{"formula": "KCuF4", "sg": "C2/m", "xc": "diffusion Monte Carlo on cohesion (with LDA's fixed nodes)", "DMC cohesive energy [eV per atom]": 3.16}
{"formula": "scandium(III) selenide", "sg": "C2/m", "xc": "diffusion Monte Carlo on cohesion (with LDA's fixed nodes)", "DMC cohesive energy [eV per atom]": 5.08, "observed": "Sc2Se3 (Fddd): cohesive energy 4.91 eV per atom (heats of formation)"}
{"formula": "paraelectric SbSI", "sg": "Pnma", "xc": "diffusion Monte Carlo on cohesion (with LDA's fixed nodes)", "DMC cohesive energy [eV per atom]": 2.61}
{"formula": "Cs3BO3", "sg": "P63/m", "xc": "diffusion Monte Carlo on cohesion (with LDA's fixed nodes)", "DMC cohesive energy [eV per atom]": 4.37}
{"formula": "Ba2AsI", "sg": "R-3m", "xc": "diffusion Monte Carlo on cohesion (with LDA's fixed nodes)", "DMC cohesive energy [eV per atom]": 3.80}
{"formula": "LiSb3O4Br2", "sg": "Amm2", "xc": "diffusion Monte Carlo on cohesion (with LDA's fixed nodes)", "DMC cohesive energy [eV per atom]": 3.68}
{"formula": "RbScO2", "sg": "P63/mmc", "xc": "diffusion Monte Carlo on cohesion (with LDA's fixed nodes)", "DMC cohesive energy [eV per atom]": 5.57}
{"formula": "Li2IBr", "sg": "R-3m", "xc": "diffusion Monte Carlo on cohesion (with LDA's fixed nodes)", "DMC cohesive energy [eV per atom]": 3.08}
{"formula": "Be2SiO4", "sg": "R-3", "xc": "diffusion Monte Carlo on cohesion (with LDA's fixed nodes)", "DMC cohesive energy [eV per atom]": 6.31}
{"formula": "icosahedral boron arsenide (B6As)", "xc": "diffusion Monte Carlo on cohesion (with LDA's fixed nodes)", "DMC cohesive energy [eV per atom]": 5.80}
{"formula": "SrAlSiH", "sg": "P3m1", "xc": "diffusion Monte Carlo on cohesion (with LDA's fixed nodes)", "DMC cohesive energy [eV per atom]": 3.51}
{"formula": "Rb2GeTeO6", "sg": "R3", "xc": "diffusion Monte Carlo on cohesion (with LDA's fixed nodes)", "DMC cohesive energy [eV per atom]": 3.98}
{"formula": "AlSeCl7", "sg": "P1", "xc": "diffusion Monte Carlo on cohesion (with LDA's fixed nodes)", "DMC cohesive energy [eV per atom]": 2.76}
{"formula": "BaBeO2", "sg": "I4/mcm", "xc": "diffusion Monte Carlo on cohesion (with LDA's fixed nodes)", "DMC cohesive energy [eV per atom]": 5.41}